Computed values

According to DFT (PBEsol), monoclinic Ni7Zn3(1 1 0) surface (C2/m) (10.3 Å thick film) has a DOS near E_F (about ±0.2 eV) of 1.089 states/eV per atom, a near-E_F spin polarization of -48.23 % and a largest local spin magnetic moment μ_spin of 0.531 Bohr magnetons.
According to DFT (LDA), a freestanding sheet of orthorhombic TaMoS3Se (Pmc21) (1 ML) has a DOS near E_F (about ±0.2 eV) of 0.445 states/eV per atom.
According to MS-PBEl, cubic BaPdSn(1 1 0) surface (P213) (10.0 Å thick film) has a DOS near E_F (about ±0.2 eV) of 0.450 states/eV per atom.
At the TM level, Ca2MgIn6 (P-3m1) (remark: doubtful) shows a DOS near E_F (about ±0.2 eV) of 0.395 states/eV per atom.
At the mBEEF level, tetragonal RuIr3(1 1 0) surface (P4/mmm) (3.8 Å thick film) shows a DOS near E_F (about ±0.2 eV) of 1.729 states/eV per atom.
According to DFT (PBEsol), cubic CuPtSb(1 1 0) surface (F-43m) (6.4 Å thick film) has a DOS near E_F (about ±0.2 eV) of 0.380 states/eV per atom.
At the DFT (r2SCAN) level, hexagonal Sc2SbSe(11-20) surface (P-6m2) (5.9 Å thick film) shows a DOS near E_F (about ±0.2 eV) of 0.515 states/eV per atom.
At the hybrid DFT (HSE06) level, a thin (110)-oriented layer of Ba2MgAu (around 8 Å in thickness, indices relative to the ordered structure's axes, outermost Au exchanged for Ni) shows a DOS near E_F (about ±0.2 eV) of 0.898 states/eV per atom.
According to DFT (r2SCAN), cubic CaLaCuGa (F-43m) has a DOS near E_F (about ±0.2 eV) of 0.638 states/eV per atom and a Fermi velocity averaged over the Fermi surface of 4.562 10⁵ m/s.
At the hybrid DFT (HSE06) level, rhombohedral Ru2Pt3(10-11) surface (R-3m) (4.7 Å thick film) shows a DOS near E_F (about ±0.2 eV) of 0.980 states/eV per atom.
According to DFT (r2SCAN), the (10-10) surface of ScCuGe (P-62m) (16.7 Å film) has a DOS near E_F (about ±0.2 eV) of 0.237 states/eV per atom.
According to HLE17, the (0001) surface of TiMo4 (R-3m) (18.1 Å film) (remark: doubtful: the run may have ended in a false, metastable or unconverged electronic or spin state) has a DOS near E_F (about ±0.2 eV) of 0.738 states/eV per atom.
At the DFT (r2SCAN) level, tetragonal Ti2As(0 0 1) surface (I4/mmm) (21.1 Å thick film) shows a DOS near E_F (about ±0.2 eV) of 0.828 states/eV per atom.
At the HSEsol+SOC level, orthorhombic Zr3Pt3ZnAl2(0 1 0) surface (Amm2) (6.1 Å thick film) (remark: doubtful) shows a DOS near E_F (about ±0.2 eV) of 0.662 states/eV per atom.
At the DFT (PBEsol) level, a thin (110)-oriented layer of Ta8Rh (about 14 Å thick, with molybdenum in place of the outermost tantalum) shows a DOS near E_F (about ±0.2 eV) of 1.083 states/eV per atom.
According to DFT (r2SCAN), YCu4Al2 (I4/mmm) has a DOS near E_F (about ±0.2 eV) of 0.364 states/eV per atom.
At the DFT (PBEsol) level, a (10-10) film of TaCrGe (about 12 Å thick (on the ordered crystal's own axes), with W for the outermost Ta) shows a DOS near E_F (about ±0.2 eV) of 0.580 states/eV per atom, a near-E_F spin polarization of -22.81 % and a largest local spin magnetic moment μ_spin of 2.042 Bohr magnetons.
According to DFT (PBEsol), a (100) film of LaZn2GaAl (about 10 Å thick ({100} on the underlying tetragonal axes)) has a DOS near E_F (about ±0.2 eV) of 0.582 states/eV per atom.
At the SCAN+rVV10 level, hexagonal Ag3In(10-10) surface (P63/mmc) (10.2 Å thick film) (remark: doubtful) shows a DOS near E_F (about ±0.2 eV) of 0.297 states/eV per atom.
At the DFT (PBEsol) level, the (110) surface of BaCaZn (P4/nmm) (10.9 Å film) shows a DOS near E_F (about ±0.2 eV) of 1.031 states/eV per atom.
At the DFT (PBEsol) level, hexagonal Ti2Ge (P-62m) shows a DOS near E_F (about ±0.2 eV) of 0.591 states/eV per atom.
At the HISS level, a thin (10-10)-oriented layer of Ba2LaAg6 (thickness ≈ 7 Å, indexed as {11-20} in the underlying hexagonal cell, Cd substituted for the outermost Ag) (remark: doubtful) shows a DOS near E_F (about ±0.2 eV) of 0.756 states/eV per atom.
According to WC, hexagonal Sc6Zr2Ag(10-10) surface (P-62m) (21.8 Å thick film) has a DOS near E_F (about ±0.2 eV) of 1.399 states/eV per atom.
According to r2SCAN+rVV10, the (001) surface of ScTiNi (Pnma) (11.0 Å film) has a DOS near E_F (about ±0.2 eV) of 0.938 states/eV per atom.